monoclinic hafnium(IV) oxide, Sn–Sn complex (Sn_Hf–Sn_Hf), charge +1, spin 1/2, about C1 symmetry, nucleus: Sn with 6 O at 2.03 to 2.20 Å, part of the defect, 3.88 Å from the atom with the most spin by HSE06 hybrid DFT (remark: the isotropic part lacks core polarization) => principal ¹¹⁹Sn hyperfine coupling constant of smallest magnitude 16.0 MHz, intermediate-magnitude principal value of the ¹¹⁹Sn hyperfine tensor 16.4 MHz, A(¹¹⁹Sn) principal value (largest in magnitude) 17.5 MHz